Au, (001) film, about 12 Å thick, with Nb for the outermost Au; LDA (VWN); N(E) within ~0.2 eV of E_F 1.456 states/eV per atom
InY2 (P63/mmc, hexagonal), (10-10) surface plane, t_film = 9.2 Å; GGA-PBEsol; N(E) within ~0.2 eV of E_F 0.964 states/eV per atom
CaSr3, (111)-cut slab, film thickness ~14 Å; GGA-PBE (remark: doubtful); N(E) within ~0.2 eV of E_F 1.256 states/eV per atom
CoFe (P-6m2, hexagonal), (11-20) surface plane, t_film = 4.9 Å; LDA (remark: doubtful); N(E) within ~0.2 eV of E_F 2.818 states/eV per atom
Fe3Si (Fm-3m, cubic), (110) surface plane, t_film = 5.9 Å; GGA-PBEsol; N(E) within ~0.2 eV of E_F 0.985 states/eV per atom; spin polarization ratio near the Fermi energy -40.04 %; maximum site-projected spin moment 2.600 Bohr magnetons
GeNi2Si (Pmm2, orthorhombic), (110) surface plane, t_film = 6.9 Å; GGA-PBE; N(E) within ~0.2 eV of E_F 0.370 states/eV per atom
Ba3Al2Si2 (Immm), (100) surface, 4.3 Å film; GGA-PBE; N(E) within ~0.2 eV of E_F 1.046 states/eV per atom
Ag2CoSn (P4/nmm), (100) surface, 4.1 Å film; GGA-PBE; N(E) within ~0.2 eV of E_F 1.082 states/eV per atom
rutile O2W (P42/mnm, tetragonal), (001) surface plane, t_film = 6.8 Å; GGA-PBE; N(E) within ~0.2 eV of E_F 0.169 states/eV per atom
monoclinic OTi, (010) surface plane, t_film = 6.1 Å; r²SCAN; N(E) within ~0.2 eV of E_F 0.355 states/eV per atom
GeSiTi (Imm2, orthorhombic), (010) surface plane, t_film = 5.2 Å; vdW-DF-C09; N(E) within ~0.2 eV of E_F 0.757 states/eV per atom
Fe (Fm-3m, cubic), (001) surface plane, t_film = 20.5 Å; LDA (VWN) (remark: doubtful); N(E) within ~0.2 eV of E_F 1.839 states/eV per atom